Simulation summary

crystal; space group; system; method; remark; result
CSe₂; #136; +1.5% shear strain between [110] and [001]; MACE-MPA-0+D3(BJ) (machine-learned potential); -; "E_strained − E_unstrained 0.058 meV per atom; stress in shear 0.044 GPa"
Nb₃W₅ intermetallic; #229; -2.4% biaxial strain in the (001) plane; PET-OMat-S (machine-learned potential); -; "E_strained − E_unstrained 25.84 meV per atom; mean biaxial stress (tension positive) -10.66 GPa"
cadmium arsenide CdAs₂; #98; +2% biaxial strain in the (110) plane; SevenNet-l3i5+D3(BJ) (machine-learned potential); -; "E_strained − E_unstrained 4.203 meV per atom; mean biaxial stress (tension positive) 1.309 GPa"
Bi₃SbSe₂Te₄; #6; -2% biaxial strain in the (010) plane; rev-vdW-DF2; -; "E_strained − E_unstrained 5.747 meV per atom; mean biaxial stress (tension positive) -1.483 GPa"
K₂TeBr₄I₂; #12; -3% biaxial strain in the (010) plane, other dimensions held; PET-MAD-S 1.6+D3(BJ) (machine-learned potential); -; "E_strained − E_unstrained 7.661 meV per atom; mean biaxial stress (tension positive) -1.270 GPa"
TiCu₂ intermetallic; #63; -0.75% uniaxial strain along [001]; HSE06 hybrid DFT; -; "E_strained − E_unstrained 0.555 meV per atom; uniaxial stress (tension positive) -1.716 GPa"
Mg2SnSiN4; I-4; -4.5% biaxial strain in the (001) plane; PBEsol+D3; -; "E_strained − E_unstrained 21.17 meV per atom; mean biaxial stress (tension positive) -6.693 GPa"
MoCo₄Al₅ intermetallic; #123; -3% biaxial strain in the (100) plane, other dimensions held; MACE-MPA-0 (machine-learned potential); -; "E_strained − E_unstrained 28.62 meV per atom; mean biaxial stress (tension positive) -13.66 GPa"
Ba₂IrAu intermetallic; #160; +2.4% biaxial strain in the (0001) plane; r2SCAN meta-GGA; doubtful; E_strained − E_unstrained 11.37 meV per atom
willemite-II Si₃N₄; -; +1.5% biaxial strain in the (001) plane; GFN1-xTB (tight binding); -; "E_strained − E_unstrained 4.364 meV per atom; mean biaxial stress (tension positive) 4.455 GPa"
Al5Ga3N8; C222; -0.75% uniaxial strain along [100]; PET-MAD-S 1.6 (machine-learned potential); -; "E_strained − E_unstrained 0.733 meV per atom; uniaxial stress (tension positive) -3.623 GPa"
ordered Al₀.₅In₀.₅Bi₂Se₄; #10; +2% uniaxial strain along [100]; CHGNet 0.3.0 (machine-learned potential); -; "E_strained − E_unstrained 0.669 meV per atom; uniaxial stress (tension positive) 0.391 GPa"
chalcopyrite AgInSe₂; -; +2.4% uniaxial strain along [001], other dimensions held; rSCAN; -; "E_strained − E_unstrained 2.982 meV per atom; uniaxial stress (tension positive) 1.440 GPa"
ordered Cd₀.₅Zn₀.₅Te; #115; +1% uniaxial strain along [110]; PET-OMAD-S (machine-learned potential); -; "E_strained − E_unstrained 0.306 meV per atom; uniaxial stress (tension positive) 0.320 GPa"
Li₂Si₃O₇; #57; +1.6% uniaxial strain along [100]; r2SCAN+rVV10; -; "E_strained − E_unstrained 0.831 meV per atom; uniaxial stress (tension positive) 1.425 GPa"
ordered In₀.₈Ga₀.₂N; #82; +1.2% biaxial strain in the (001) plane; GFN1-xTB (tight binding); -; "E_strained − E_unstrained 1.551 meV per atom; mean biaxial stress (tension positive) 1.262 GPa"